Simulation summary

[r2SCAN meta-GGA] triclinic KGeTaS5 (No. 2): bulk modulus B_0 = 19 GPa
[r²SCAN+U] RbFe(SeO3)(SeO4) (R-3m): mean combined spin moment of each Fe atom and the polarization it induces = 5 μB
[r2SCAN meta-GGA] rhombohedral Dy2Fe17C3 (No. 166): stiffness matrix element C11 = 255 GPa, stiffness matrix element C12 = 94.6 GPa, stiffness matrix element C13 = 96.7 GPa, stiffness matrix element C33 = 308 GPa, stiffness matrix element C44 = 77.7 GPa, stiffness matrix element C14 = -0.6 GPa
[r2SCAN meta-GGA] rhombohedral Pd3CuSb8 (No. 148): unscreened Drude ħω_p = 3.37 eV, lowest plasmon energy ħω_pl = 15.91 eV, Q_LSP (−ε′/ε″) at 633 nm = 0.05, solar-weighted absorptance of an optically thick sample = 36 %, visible light transmittance of a 10 nm film = 13 %, hyperbolic window width = 0.00 eV
[r2SCAN meta-GGA] hexagonal ScCd3 (No. 194): stiffness matrix element C11 = 101 GPa, stiffness matrix element C12 = 60.7 GPa, stiffness matrix element C13 = 41.9 GPa, stiffness matrix element C33 = 139 GPa, stiffness matrix element C44 = 31.7 GPa
[r2SCAN meta-GGA] hexagonal LuNiAl (No. 189): unscreened Drude ħω_p = 4.43 eV, minimum Drude plasma frequency over polarization directions = 3.62 eV, lowest plasmon energy ħω_pl = 16.15 eV, solar-weighted absorptance of an optically thick sample = 39 %, visible light transmittance of a 10 nm film = 23 %, hyperbolic window width = 0.00 eV
[r2SCAN meta-GGA] hexagonal TiCu2Zn3 (No. 194): Fermi-level DOS projected onto Ti 3d orbitals (per eV per Ti atom) = 1.55, Fermi-level DOS projected onto Cu 3d orbitals (per eV per Cu atom) = 0.084, Fermi-level DOS projected onto Zn 3d orbitals (per eV per Zn atom) = 0.010
[r2SCAN meta-GGA] orthorhombic CeMg2TiN4 (No. 31): ⟨V_Bader⟩(Ce) = 17.6 Å3, ⟨V_Bader⟩(Mg) = 5.3 Å3, ⟨V_Bader⟩(Ti) = 8.5 Å3, ⟨V_Bader⟩(N) = 17.9 Å3
[r2SCAN meta-GGA] orthorhombic Ti3GeN (No. 63): real part ε_1 of the complex permittivity for 633 nm light = 0.05, optical dielectric constant (imaginary part, 633 nm) = 18
[r2SCAN meta-GGA] tetragonal Sr2Ga7Sn (No. 115): interband contribution to ε_2 at 3 eV = 20, interband contribution to ε_2 at 5 eV = 4.8
[r²SCAN+rVV10 shifted to the HSE06 gap] orthorhombic BaTm2S4 (No. 62): index of refraction for a-polarized light (589 nm) = 2.42, RI at 589 nm (along b) = 2.48, n (E ∥ c, λ = 589 nm) = 2.46
[r²SCAN+rVV10] triclinic RbMg2PuCl8 (No. 2): cell volume per atom = 28.2 Å³ per atom
[r²SCAN+U] monoclinic NiPdGaF6 (No. 15): conduction-band density-of-states effective mass = 14 m_e, effective DOS N_c (T = 300 K) = 1.3e+21 cm^-3, separation between the lowest conduction band and the next one of the same spin = 0.00 eV, valence band DOS mass = 26 m_e, 300 K effective density of valence-band states N_V = 3.3e+21 cm^-3, valence-band separation E_v1 − E_v2 within the VBM spin channel = 0.00 eV
[r2SCAN meta-GGA] tetragonal V5Cr4Ir (No. 123): computed SOC-corrected band gap = 0.00 eV
[r2SCAN meta-GGA] tetragonal Ti3TaNi2 (No. 123): average Bader charge of Ti = 1.20 e, average Bader charge of Ta = -0.91 e, average Bader charge of Ni = -1.34 e
[r2SCAN meta-GGA] tetragonal Mg4TiPt5 (No. 123): main component V_zz of the EFG tensor at Ti = 0.61 ×10²¹ V/m², EFG asymmetry (Ti) = 0.00, unsigned quadrupole coupling constant (QCC) of Ti = 3.65 MHz, highest zero-field quadrupole resonance frequency of the Ti nuclei = 0.782 MHz
[r²SCAN+U shifted to the HSE06 gap] monoclinic CaTiO(PO4) (No. 15): long-wavelength limit of the optical refractive index n_∞ = 1.80, high-frequency dielectric constant = 3.24, refractive index at a wavelength of 589 nm = 1.83, static electronic birefringence = 0.162, birefringence value (Δn) at λ = 589 nm = 0.181, V_d = 41
[r2SCAN meta-GGA] tetragonal FePt4Ag (No. 123): 450 nm reflectance = 65 %, 550 nm reflectance = 69 %, 633 nm reflectance = 70 %, 650 nm reflectance = 70 %
[r²SCAN+rVV10] orthorhombic MnMoS4 (No. 35): per-atom electron population of the occupied Mn(3d) states = 5.6, occupied Mn 3d band center relative to the valence band maximum = -3.05 eV, per-atom electron population of the occupied Mo(4d) states = 5.1, occupied Mo 4d band center relative to the valence band maximum = -3.97 eV, per-atom electron population of the occupied S(3p) states = 4.3, occupied S 3p band center relative to the valence band maximum = -4.06 eV
[r2SCAN meta-GGA] Sr3TeO4I2 (Amm2): electron band mass = 0.98 m_e
[r²SCAN+rVV10] Tl4VSe4 (I-42m): V local moment = 1.20 μB, Se local moment = -0.06 μB
[r²SCAN+rVV10] orthorhombic Rb2AgHgBr5 (No. 36): computed direct band gap with SOC = 1.41 eV
[r2SCAN meta-GGA] LaCeNiSe4 (P21/m): Ni–Se nearest-neighbor distance = 2.31 Å, Ce–Se nearest-neighbor distance = 2.97 Å, La–Se nearest-neighbor distance = 3.00 Å
[r²SCAN+rVV10] Rb2OsOCl5 (I4mm): magnitude of the spin contribution to the osmium magnetic moment in the presence of SOC = 0.33 μB, magnitude of the spin contribution to the oxygen magnetic moment in the presence of SOC = 0.29 μB
[r²SCAN+rVV10 shifted to the HSE06 gap] triclinic C14H18BrNO3 (No. 2): long-wavelength limit of the optical refractive index n_∞ = 1.69, high-frequency dielectric constant = 2.85, refractive index at a wavelength of 589 nm = 1.73, static electronic birefringence = 0.279, birefringence value (Δn) at λ = 589 nm = 0.320, V_d = 24
[r²SCAN shifted to the HSE06 gap] monoclinic BaInNbO5 (No. 15): photon energy at which the direct absorption coefficient reaches 1 μm⁻¹ = 4.54 eV, computed optical absorption onset relative to E_g = 0.46 eV, photon energy at which the direct absorption coefficient reaches 10 μm⁻¹ = 4.92 eV, direct absorption coefficient at 589 nm = 0.00 per μm, η_max of an ideal 0.5 μm thick solar cell (direct transitions only) = 0.0 %
[r²SCAN+rVV10] AgPoBr4 (Cccm): cell volume per atom = 31.7 Å³ per atom
[r2SCAN meta-GGA] tetragonal FeRu (No. 123): ΔH_f = 0.05 eV per atom
[r2SCAN meta-GGA] triclinic Pd5Pt2Ag2 (No. 2): computed SOC-corrected band gap = 0.00 eV
[r²SCAN+U+rVV10] monoclinic WH2Br6 (No. 15): cell volume per atom = 26.5 Å³ per atom
[r2SCAN meta-GGA] monoclinic La2Pd6Ge (No. 12): real part ε_1 of the complex permittivity for 633 nm light = -0.78, optical dielectric constant (imaginary part, 633 nm) = 17
[r2SCAN meta-GGA] hexagonal Ra3CoN3 (No. 176): main component V_zz of the EFG tensor at N = -0.87 ×10²¹ V/m², EFG asymmetry (N) = 0.75, unsigned quadrupole coupling constant (QCC) of N = 0.430 MHz, highest zero-field quadrupole resonance frequency of the N nuclei = 0.403 MHz